Computed values

- HfF₄(100), reaction Hf(OCH3)2* + 2 F* → Hf vacancy + HfF2(OCH3)2(g) at a top Hf atom (originally bonded to 6 F), in-plane supercell area: 1.52 nm2: rev-vdW-DF2//r2SCAN+rVV10 (remark: not checked against measurements; a state may be metastable) desorption energy of the etch product 3.29 eV
- NiCl₂(101̄4), reaction Ni(PF3)2* + 2 Cl* → Ni vacancy + NiCl2(PF3)2(g) at a top Ni atom (originally bonded to 5 Cl), in-plane supercell area: 1.44 nm2: ωB97M-V//r2SCAN+rVV10 (remark: not checked against measurements; another spin state is close in energy) desorption energy of the etch product 2.21 eV